Crystal; Symmetry; Case; Method; Remark; Result; experiment
Sn4S3Se5; Cm; -1% biaxial strain in the (100) plane; PBEsol+D3(BJ); -; hole mass (harmonic mean over directions) 0.438 m_e; -
GaAlO₃; R3c, No. 161; pressure: 2.5 GPa; rev-vdW-DF2; -; hole mass (harmonic mean over directions) 1.521 m_e; -
β-GaSe; P63/mmc; at 1.5 GPa; BLYP+D3; doubtful: the gap is so narrow that the bands may be inverted; hole mass (harmonic mean over directions) 0.084 m_e; GaSe (hexagonal, P63/mmc) at ambient pressure: hole mass 0.8 m_e (in the basal plane)
In3GaTeSe3; P3m1; -; PBE+D3(BJ); -; hole mass (harmonic mean over directions) 0.109 m_e; -
In₃GaSe₃S; -; free-standing 2D crystal, biaxial in-plane strain ε = -1.5%; MS2; doubtful; hole mass (harmonic mean over directions) 4.012 m_e; -
HfZr3O8; Pmmm; -; WC; doubtful; hole mass (harmonic mean over directions) 0.696 m_e; -
AlBN₂; Cm, No. 8; biaxially strained by -1% in the (001) plane; r²SCAN+rVV10; doubtful; hole mass (harmonic mean over directions) 0.925 m_e; -
Na3V6N11; P4bm; -; DFT (r2SCAN); -; hole mass (harmonic mean over directions) 1.674 m_e; -
Mg₃H₄O₅; P3̄m1, No. 164; -; r²SCAN+rVV10; -; hole mass (harmonic mean over directions) 1.269 m_e; -
HgCaOSe; P3m1, No. 156; -; DFT-PBE; doubtful: the gap is so narrow that the bands may be inverted; hole mass (harmonic mean over directions) 0.175 m_e; -
InGaSSe; -; free-standing 2D crystal, biaxial in-plane strain ε = +0.5%; DFT (r2SCAN); -; "hole mass (harmonic mean over directions) 0.316 m_e; energy relative to the unstrained cell 0.364 meV/atom; mean in-plane stress, positive in tension 0.440 N/m"; -
HfZr2SnO8; Pmm2; -; DFT-PBE; doubtful; hole mass (harmonic mean over directions) 1.373 m_e; -
WHfSi₂O₈; Imm2, No. 44; -; DFT (r2SCAN); doubtful; hole mass (harmonic mean over directions) 3.285 m_e; -
KScSn₂O₆; Pmm2, No. 25; biaxially strained by +1.5% in the (010) plane; GLLB-SC; doubtful; hole mass (harmonic mean over directions) 2.478 m_e; -
CSiO₄; P3̄m1, No. 164; -; BLYP; -; hole mass (harmonic mean over directions) 1.291 m_e; -
Sb₂Ti₂O₇; Fd3̄m, No. 227; -; RPBE; -; hole mass (harmonic mean over directions) 1.526 m_e; -
Mg₆ZnS₇; R3̄m, No. 166; -2.25% equibiaxial strain in (0001), other strain components zero; DFT-PBE; doubtful; hole mass (harmonic mean over directions) 1.024 m_e; -
6H-carborundum; P6₃mc, No. 186; -; WC; -; hole mass (harmonic mean over directions) 0.644 m_e; hole mass 1 m_e (6H, p-type, Hall measurements)
LaScB₂O₆; R3̄, No. 148; -; DFT (LDA); -; hole mass (harmonic mean over directions) 1.810 m_e; -
NaBiTi2O6; P4mm; +0.5% biaxial strain in the (001) plane; DFT (r2SCAN); doubtful; hole mass (harmonic mean over directions) 0.527 m_e; -
In2TeSe; Cm; -0.8% uniaxial strain along [100]; PBE+D3(BJ); doubtful: the gap is so narrow that the bands may be inverted; hole mass (harmonic mean over directions) 0.095 m_e; -
ZrSi5C4Ge2; R3; -; DFT (LDA); -; hole mass (harmonic mean over directions) 0.457 m_e; -
W4S7Se; Pm; +1% uniaxial strain along [010]; DFT-PBE; -; hole mass (harmonic mean over directions) 0.655 m_e; -
KCrP2O7; C2; -; DFT (r2SCAN); doubtful; hole mass (harmonic mean over directions) 5.210 m_e; -
Li₂NbBiO₆; R3, No. 146; +1% uniaxial deformation along [0001]; LAK; -; hole mass (harmonic mean over directions) 1.948 m_e; -
Sr₂OCl₂; Cmmm, No. 65; cell parameters taken from Sr₂OBr₂; DFT (r2SCAN); -; hole mass (harmonic mean over directions) 2.471 m_e; -
ordered Mg₀.₂₅Zn₀.₇₅O; P3m1, No. 156; biaxially strained by +1% in the (0001) plane; DFT (LDA); -; "hole mass (harmonic mean over directions) 0.605 m_e; energy relative to the unstrained cell 1.510 meV/atom; mean in-plane stress, positive in tension 2.038 GPa"; -
YLuSi₂O₇; C2, No. 5; +0.8% uniaxial deformation along [001]; TPSS; -; "hole mass (harmonic mean over directions) 2.542 m_e; energy relative to the unstrained cell -0.236 meV/atom; uniaxial stress, positive in tension 0.999 GPa"; -
cubic hafnium(IV) oxide; -; -; MS2; -; hole mass (harmonic mean over directions) 0.701 m_e; -
RbYCdN₂; P222, No. 16; biaxially strained by +1.2% in the (100) plane; DFT-PBEsol; doubtful: the gap is so narrow that the bands may be inverted; hole mass (harmonic mean over directions) 2.510 m_e; -
In₂GaAlS₆; P6̄m2, No. 187; pressure: 2 GPa; DFT-PBE; -; hole mass (harmonic mean over directions) 0.837 m_e; -
vanadium difluoride (VF₂); P4₂/mnm, No. 136; biaxially strained by +1% in the (001) plane; PBE+U; -; "hole mass (harmonic mean over directions) 3.071 m_e; largest spin moment on one atom 2.793 μB; energy relative to the unstrained cell 1.167 meV/atom; mean in-plane stress, positive in tension 1.385 GPa"; -